Simulation summary

When the (100) surface of C5H6N3NaO7 [P2_1/m] (terminated by 2 H, with H2O4 beneath) is calculated with r²SCAN+rVV10, the outer atoms move out from slab middle (H) is 0.49 Å. When the (100) surface of AuSn [Pnma] (Au-terminated, with Sn beneath) is calculated with DFT (r2SCAN), the outer atoms move out from slab middle (Au) is -0.21 Å. We ran DFT (r2SCAN) on the (0001) surface of Hf5Ge3 [P6_3/mcm] (terminated by a half-occupied layer of Hf, with Hf3Ge3 beneath) and found that its outer atoms move out from slab middle (Hf) is -0.05 Å. We ran r²SCAN+rVV10 on the (100) surface of příbramite (copper antimony diselenide) [Pnma] (terminated by 2 Se, with Sb beneath) and found that its outer atoms move out from slab middle (Se) is 0.13 Å.